Calculated properties

compound & method & remark & reaction enthalpy at 298 K [eV] \\
\hline
reaction NiCp2(g) + 20 H2O(g) → Ni(s) + 10 CO2(g) + 25 H2(g) & ωB97M-V with measured sublimation enthalpies & this method missed its lab check & 6.41 \\
reaction 2 WOCl4(g) + 6 HI(g) → W(s) + WO2Cl2(g) + 3 I2(g) + 6 HCl(g) & CCSD(T) with measured sublimation enthalpies & - & 1.35 \\
Ti(C6H6)2/SiH2Cl2 process 5 Ti(C6H6)2 (gas) + 9 SiH2Cl2 (gas) -> Ti5Si3 (solid) + 10 C6H6 (gas) + 6 SiHCl3 (gas) + 6 H2 (gas) & ωB97M-V with measured sublimation enthalpies and rev-vdW-DF2's formation energy of the solid & this method missed its lab check & -11.05 \\